With GGA-PBEsol, we obtain for Ni at the Σ13 (510)[001] symmetric tilt grain boundary in fcc Cu (one solute atom per 0.98 nm²) (remark: only its sign in r2SCAN was checked against measurements) an effect of solute on work of separation, per solute atom, Rice-Wang (positive = cohesion-enhancing, negative = embrittling), ground-state solute site on either fracture surface of -0.01 eV. Calculations on Cl at the bcc W Σ5 (210)[001] symmetric tilt GB (solute concentration at the boundary of 1 atom/0.90 nm²) with GGA-PBEsol (remark: only its sign in r2SCAN was checked against measurements; the fracture surfaces are metastable) yield an effect of solute on work of separation, per solute atom, Rice-Wang (positive = cohesion-enhancing, negative = embrittling), ground-state solute site on either fracture surface of -4.28 eV.